| Formula | Space group | System | Theory | Remark | Result |
|---|---|---|---|---|---|
| HfO2 | Pca21 | Al on Hf's site next to Ta on Hf's site, charge -1, spin 1/2, about C1 symmetry, nucleus: Al with 6 O at 1.89 to 2.10 Å, part of the defect, 3.73 Å from the atom with the most spin | HSE06 hybrid DFT | the electron may be partly the host's own | spin density integrated over the atom's Voronoi cell 0.000 electrons |
| transition state of the gas-phase protolysis Rh(C2H4)2Cp + HBr → Rh(C2H4)2Br + CpH | - | along the singlet reaction coordinate | ωB97X-D3(BJ) | - | forming H–C bond length 1.23 Å; Mayer bond order (MBO) of the H–C bond being formed 0.61 |
| amorphous In-Ga oxide (In:Ga = 1:5) | - | Ga atom (bonded to 4 O; 3.91 Å from the defect) (the lower in coupling of 2 such) at an O vacancy (charge +2; the missing O was bonded to 3 Ga; nearest metals Ga at 1.9 Å, Ga at 1.9 Å, Ga at 2.0 Å, Ga at 3.5 Å and Ga at 3.6 Å) | r2SCAN meta-GGA | such values missed their lab check; a learned potential made the glass | ⁷¹Ga quadrupolar coupling constant C_Q -15.8 MHz; EFG asymmetry parameter η 0.71 |
| monoclinic zirconium(IV) oxide | P21/c, No. 14 | Nb–F complex (Nb_Zr–F_i), charge -1, spin 1/2, about C1 symmetry, nucleus: O with 3 Zr at 2.16 to 2.24 Å and 1 Nb at 2.24 Å, 2.24 Å from the atom with the most spin | r²SCAN on HSE06 geometries | - | nuclear quadrupole coupling constant of ¹⁷O 0.35 MHz; spin density integrated over the atom's Voronoi cell 0.025 electrons |
| interstitial N at the metastable form of the coincidence interface of NiAl(110) with N-terminated wurtzite AlN(000-1) | - | area per solute 0.93 nm², supercell with 8:11 surface cells, rotation angle 12.4°, in-plane strains in AlN of 3.7% and -2.7% | RPBE | the same calculation in r2SCAN missed its lab check; an idealized interface, with no sites tried inside the AlN; the clean interface may be only metastable; may depend strongly on the coverage; the conductor would break within itself first; the fracture surfaces are metastable; includes a transfer of charge that parted faces wouldn't have | change in Griffith work of interfacial separation per solute atom (Rice-Wang, negative if embrittling), solute on the AlN fracture surface -0.67 eV |
| bare α-Al2O3 (0001) substrate | - | surface O atom (bonded to W of the adsorbate; 4.6 Å above the adsorbate-free surface's top heavy atom) beside reacted WCl6 (split into Cl5OW (with O from the slab, on Al) and Cl (on Al)), adsorbate coverage of 0.73 per nm² | HSE06 ΔSCF on r²SCAN+rVV10 geometries | its lab check passed, but had no case like this; other products may be lower; less sure, as electrons probably drifted into a level that the hole pulls down | binding energy Eb of the oxygen 1s level with respect to the vacuum level of the surface without adsorbates (calibrated to one measured line) 537.25 eV; O 1s chemical shift referenced to the substrate's own O 1s line 2.02 eV |
| amorphous 2:1:3 indium-gallium-zinc oxide | - | In atom (bonded to 6 O; 3.99 Å from the defect) at an O vacancy (charge 0; the missing O was bonded to 1 In and 3 Zn; nearest metals In at 1.4 Å, Zn at 1.9 Å, Zn at 2.0 Å, Zn at 2.2 Å and Zn at 3.2 Å) | HSE06 on r²SCAN geometries | such values missed their lab check, which had only other elements; a learned potential made the glass | ¹¹⁵In quadrupolar coupling constant C_Q 135 MHz |
| zinc-blende GaP | F-43m | Cd on Ga's site next to O on P's site, charge -1, spin 1/2, about C3v symmetry, nucleus: Cd with 1 O at 2.43 Å and 3 P at 2.52 Å, part of the defect, 3.49 Å from the atom with the most spin | r²SCAN on HSE06 geometries | this charge is never the stable one; probably depends on the cell's size; rough, as it's sensitive to the k-mesh; the isotropic part lacks core polarization | A_iso(¹¹¹Cd) -217 MHz; anisotropic ¹¹¹Cd hyperfine coupling constant b (A∥ = a + 2b) -13.9 MHz |
| reaction HfCp2(NH)* → HfCp2* + NH* on Hf/N-terminated HfN(100) | - | - | rev-vdW-DF2 | this method missed its lab check; an adsorbate's ring lies on the surface, and has nearly left its metal; the barrier may be far too high, as the path may not begin at the reactant's lowest pose | activation barrier relative to the adsorbed reactant 2.08 eV |
| Sr/Nb co-substituted Pca2₁ Hf0.5Zr0.5O2 (Sr on 6.25% of cation sites, Nb on 12.5% of cation sites) | - | zero external stress, single Hf13Zr13Nb4Sr2O64 SQS cell, concerted ferroelectric switching via tetragonal geometry | r²SCAN+rVV10 | not checked against measurements | ΔE between final and initial polarization states, E_final − E_initial, with dopants kept on their original sites -20.1 meV per formula unit; Ps along c (ΔP/2) 50.7 μC/cm2 |
| GaAs (F-43m) with Ti on 3.12% of the Ga sites (6.9×10²⁰ cm⁻³) | - | periodic array of neutral dopants, at the undoped r2SCAN lattice, site symmetry -42m, no spin-orbit coupling | LAK on r²SCAN geometries | not checked against measurements; another form is close in energy, and other methods may prefer it | computed mean energy of the second-lowest majority-spin in-gap impurity band relative to the VBM 1.21 eV; computed bottom of the second-lowest in-gap impurity band in the majority-spin channel, referenced to the valence band maximum 1.15 eV; computed top of the second-lowest majority-spin impurity band in the gap above the valence band edge 1.27 eV; filled fraction of the second-lowest in-gap impurity band (majority spin) 0.0 %; share on Ti of the second-lowest majority-spin impurity band in the gap 81 %; proportion of the second-lowest in-gap impurity band localised on the neighbours of Ti (majority spin) 3 % |
| bixbyite diindium trioxide | Ia-3, No. 206 | Hf–F complex (Hf_In–F_i), charge +1, spin 1/2, on the In site with 6 O at a mean 2.19 Å, about C1 symmetry, nucleus: O with 4 In at 2.13 to 2.23 Å, 2.62 Å from the atom with the most spin | HSE06 hybrid DFT | a lower, rearranged state exists | p-orbital spin population in the atom's PAW sphere 0.062 electrons |
| the reaction Ru(cymene)(chd)* → Ru(chd)* + cymene* on Ru(10-15) | - | chd: 1,3-cyclohexadiene, cymene: p-cymene | RPBE//rev-vdW-DF2 | the barrier may be too low, as DFT didn't follow the whole path | energy of the activated complex relative to the reactant in the gas phase -1.27 eV |
| amorphous HfO2 on amorphous SiO2 | - | Si atom (bonded to 4 O at 1.61 to 1.67 Å; 2.6 Å from the defect's centre; 0.2 Å into the amorphous HfO2 from the interface) at interstitial H (charge +1; 0.9 Å into the amorphous SiO2 from the interface) in a stack | PBEsol ΔSCF on HSE06 geometries | atoms' shifts narrowly missed their lab check; one small model of the interface; the frozen core made Si's shifts 12% too large in test molecules | EB(Si 2p, with defect) − EB(Si 2p, same atom without defect) 0.35 eV; initial-state contribution to the Si 2p core-level shift relative to the same atom without the defect 0.37 eV; final-state contribution to the Si 2p core-level shift relative to the same atom without the defect -0.02 eV |
| α-cristobalite SiO2(101) surface with 4.9 single silanol groups per nm² | - | surface O atom (bonded to H and Si, and to La of the adsorbate; level with the adsorbate-free surface's top heavy atom) beside the adsorbed product of the step O-La(C5H5)2* + O3 → O-La(C5H5)(C5H5O3)* (earlier: LaCp3 binds at O-H and loses Cp as CpH), adsorbate coverage of 0.61 per nm² | HSE06 ΔSCF on r²SCAN+rVV10 geometries | its lab check passed, but had no case like this; the product may have lower forms | binding energy Eb of the oxygen 1s level with respect to the vacuum level of the surface without adsorbates (calibrated to one measured line) 539.14 eV; O 1s chemical shift referenced to the substrate's own O 1s line 1.19 eV |
| indium gallium oxide (amorphous, 1 In per 1 Ga) | - | O atom (bonded to 2 In and 1 Ga; 3.24 Å from the defect) at an O vacancy holding one H (charge +1; as H on metal; the missing O was bonded to 1 In and 2 Ga; nearest metals Ga at 1.6 Å, In at 2.2 Å, Ga at 2.8 Å, In at 3.4 Å and Ga at 3.6 Å) | HSE06 on r²SCAN geometries | such values missed their lab check; a learned potential made the glass; includes a lasting rearrangement of the glass | NQCC C_Q for ¹⁷O 6.63 MHz |